Hg3ZrSe2Br6 (space group P21/c) by r2SCAN+rVV10 -> nearest-neighbour bond length d(Hg–Se) 2.52 Å, nearest-neighbour bond length d(Zr–Br) 2.62 Å
Na2(HF2)F2 (space group P2/m) by DFT-r2SCAN -> nearest-neighbour bond length d(H–F) 1.13 Å, nearest-neighbour F–F distance 1.95 Å, nearest-neighbour bond length d(Na–F) 2.24 Å
K3NpV2S6 (space group C2/m) by DFT-r2SCAN -> nearest-neighbour bond length d(V–S) 2.54 Å, nearest-neighbour bond length d(Np–S) 2.70 Å, nearest-neighbour bond length d(K–S) 3.06 Å
KCaHfSbO6 (space group F-43m) by DFT-r2SCAN -> nearest-neighbour bond length d(Sb–O) 1.97 Å, nearest-neighbour bond length d(Hf–O) 2.05 Å, nearest-neighbour bond length d(Ca–O) 2.84 Å, nearest-neighbour bond length d(K–O) 2.84 Å